Calculated properties

We ran DFT (r2SCAN) on an O atom (of a hydroxyl; neighbours Zn at 1.92 Å (which has 4 O), In at 2.18 Å (7 O), In at 2.57 Å (6 O); H at 0.993 Å; 0.99 Å from the defect) at an O vacancy holding two H (charge +2; as one H on metal and a hydroxyl; the missing O was bonded to 1 In and 2 Zn; nearest metals Zn at 1.9 Å, Zn at 2.0 Å, In at 2.1 Å, In at 3.3 Å and Ga at 3.4 Å) in In-Ga-Zn oxide (amorphous, 3:1:2 metal atomic ratio) (remark: such values missed their lab check; a learned potential made the glass; the sign means little, as η is near 1) and found that its ¹⁷O quadrupolar coupling constant C_Q is -4.93 MHz and its asymmetry parameter η of the electric field gradient tensor is 0.92.
We ran HSE06 on r²SCAN geometries on an O atom (bonded to 1 In and 2 Ga; to 1 In and 3 Ga without the defect; 1.51 Å from the defect) at an O vacancy (charge +2; the missing O was bonded to 1 In and 2 Ga; nearest metals Ga at 1.8 Å, Ga at 2.3 Å, In at 2.5 Å, In at 3.1 Å and In at 3.4 Å) in amorphous ternary oxide containing indium and gallium in a mole ratio of 1 to 1 (remark: such values missed their lab check; a learned potential made the glass) and found that its ¹⁷O quadrupolar coupling constant C_Q is 4.13 MHz.
When an O atom (bonded to 4 Zn; 3.97 Å from the defect) at interstitial H (charge -1; as a hydroxyl; nearest metals Zn at 2.4 Å, Zn at 2.4 Å, Zn at 2.4 Å, Zn at 2.6 Å and Zn at 2.7 Å) in amorphous ternary oxide containing indium and zinc in a mole ratio of 1 to 5 is calculated with DFT (r2SCAN) (remark: such values missed their lab check; a learned potential made the glass; metals trap two of the electrons, and in HSE06 such forms are almost never as stable as charge +1; includes a lasting rearrangement of the glass), the ¹⁷O quadrupolar coupling constant C_Q is 1.13 MHz and the asymmetry parameter η of the electric field gradient tensor is 0.29.
When an O atom (bonded to 1 In and 3 Zn; 3.98 Å from the defect) at interstitial H (charge +1; as a hydroxyl; nearest metals In at 2.6 Å, In at 2.6 Å, Ga at 2.6 Å, Ga at 2.7 Å and In at 3.0 Å) in amorphous In-Ga-Zn oxide (In:Ga:Zn = 3:2:1) is calculated with DFT (r2SCAN) (remark: such values missed their lab check; a learned potential made the glass), the ¹⁷O quadrupolar coupling constant C_Q is -1.94 MHz and the asymmetry parameter η of the electric field gradient tensor is 0.78.
When an O atom (bonded to 4 Zn at 1.91 to 1.99 Å) in amorphous ternary oxide containing gallium and zinc in a mole ratio of 1 to 2 (quenched structure 3, no defects) is calculated with r²SCAN with semicore states (remark: such values missed their lab check; a learned potential made the glass), the ¹⁷O quadrupolar coupling constant C_Q is 1.58 MHz.
We ran r²SCAN with semicore states on an O atom (bonded to 1 In and 2 Ga at 1.87 to 2.12 Å) in amorphous ternary oxide containing indium and gallium in a mole ratio of 1 to 5 (quenched structure 6, no defects) (remark: such values missed their lab check; a learned potential made the glass) and found that its ¹⁷O quadrupolar coupling constant C_Q is 5.49 MHz.
We ran LAK on r²SCAN geometries on an O atom (bonded to 1 Ga and 3 Zn at 1.86 to 2.11 Å) in amorphous ternary oxide containing gallium and zinc in a mole ratio of 2 to 1 (quenched structure 5, no defects) (remark: such values missed their lab check; a learned potential made the glass) and found that its ¹⁷O quadrupolar coupling constant C_Q is -2.11 MHz.
When an O atom (bonded to 2 In and 1 Ga; 2.61 Å from the defect) at an O vacancy with one H 4.3 Å away (charge +1; as H on metal; the missing O was bonded to 1 In and 2 Ga; the metals nearest to the vacant site are Ga at 1.9 Å, In at 2.0 Å, Ga at 2.3 Å, In at 2.9 Å and Ga at 3.5 Å) in amorphous In-Ga oxide (In:Ga = 1:2) is calculated with DFT (r2SCAN) (remark: such values missed their lab check; a learned potential made the glass), the ¹⁷O quadrupolar coupling constant C_Q is 4.19 MHz and the asymmetry parameter η of the electric field gradient tensor is 0.21.
We ran HSE06 on r²SCAN geometries on an O atom (bonded to 2 In and 1 Ga; 3.52 Å from the defect) at an O vacancy holding one H (charge -1; as H on metal; the missing O was bonded to 1 In and 2 Ga; nearest metals Ga at 1.8 Å, Ga at 2.0 Å, In at 2.5 Å, Zn at 3.3 Å and Ga at 3.4 Å) in In-Ga-Zn oxide (amorphous, 1:4:1 metal atomic ratio) (remark: such values missed their lab check; a learned potential made the glass; it may ionize in a larger cell; metals trap two of the electrons, and in HSE06 such forms are almost never as stable as charge +1) and found that its ¹⁷O quadrupolar coupling constant C_Q is 5.20 MHz.
When an O atom (bonded to 1 In and 3 Zn; 3.42 Å from the defect) at an O vacancy holding one H (charge -1; as H on metal; the missing O was bonded to 1 In and 3 Zn; nearest metals In at 1.5 Å, Zn at 1.8 Å, Zn at 1.9 Å, Zn at 2.2 Å and In at 3.3 Å) in amorphous ternary oxide containing indium and zinc in a mole ratio of 1 to 3 is calculated with DFT (r2SCAN) (remark: such values missed their lab check; a learned potential made the glass; it may ionize in a larger cell; metals trap two of the electrons, and in HSE06 such forms are almost never as stable as charge +1), the ¹⁷O quadrupolar coupling constant C_Q is 1.51 MHz and the asymmetry parameter η of the electric field gradient tensor is 0.78.
We ran LAK on r²SCAN geometries on an O atom (bonded to 3 In and 2 Zn at 2.11 to 2.39 Å) in amorphous In-Zn oxide (In:Zn = 2:1) (defect-free, quenched sample 4) (remark: such values missed their lab check; a learned potential made the glass) and found that its ¹⁷O quadrupolar coupling constant C_Q is 1.80 MHz.
We ran LAK on r²SCAN geometries on an O atom (bonded to 1 In, 1 Ga and 2 Zn; 2.98 Å from the defect) at an O vacancy with one H 3.6 Å away (charge -1; as H on metal; the missing O was bonded to 3 In; the metals nearest to the vacant site are Ga at 1.7 Å, In at 1.7 Å, In at 2.3 Å, In at 3.1 Å and In at 3.1 Å) in In-Ga-Zn oxide (amorphous, 3:1:1 metal atomic ratio) (remark: such values missed their lab check; a learned potential made the glass; it may ionize in a larger cell; metals trap two of the electrons, and in HSE06 such forms are almost never as stable as charge +1) and found that its ¹⁷O quadrupolar coupling constant C_Q is -2.28 MHz.
We ran HSE06 on r²SCAN geometries on an O atom (bonded to 3 In and 1 Ga; to 2 In and 2 Ga without the defect; 3.44 Å from the defect) at interstitial H (charge -1; as H on metal; nearest metals In at 1.8 Å, In at 2.0 Å, Ga at 2.7 Å, In at 3.5 Å and In at 3.6 Å) in amorphous ternary oxide containing indium and gallium in a mole ratio of 2 to 1 (remark: such values missed their lab check; a learned potential made the glass; usually not the lowest form at this charge; includes a lasting rearrangement of the glass) and found that its ¹⁷O quadrupolar coupling constant C_Q is -2.44 MHz.
When an O atom (bonded to 1 In, 1 Ga and 2 Zn; 3.15 Å from the defect) at interstitial H (charge -1; as H on metal; nearest metals In at 1.9 Å, In at 2.5 Å, In at 2.5 Å, Zn at 2.5 Å and Ga at 2.7 Å) in In-Ga-Zn oxide (amorphous, 2:1:3 metal atomic ratio) is calculated with HSE06 on r²SCAN geometries (remark: such values missed their lab check; a learned potential made the glass; usually not the lowest form at this charge), the ¹⁷O quadrupolar coupling constant C_Q is -2.22 MHz.
We ran HSE06 on r²SCAN geometries on an O atom (bonded to 4 In; 2.45 Å from the defect) at interstitial H (charge +1; as a hydroxyl; nearest metals Ga at 2.2 Å, In at 2.6 Å, In at 2.6 Å, In at 2.7 Å and In at 2.7 Å) in amorphous ternary oxide containing indium and gallium in a mole ratio of 3 to 1 (remark: such values missed their lab check; a learned potential made the glass; the sign means little, as η is near 1) and found that its ¹⁷O quadrupolar coupling constant C_Q is -2.27 MHz.
When an O atom (bonded to 2 In and 1 Zn at 1.98 to 2.05 Å) in amorphous In-Ga-Zn oxide (In:Ga:Zn = 5:1:3) (defect-free, quenched sample 5) is calculated with LAK on r²SCAN geometries (remark: such values missed their lab check; a learned potential made the glass), the ¹⁷O quadrupolar coupling constant C_Q is 4.95 MHz.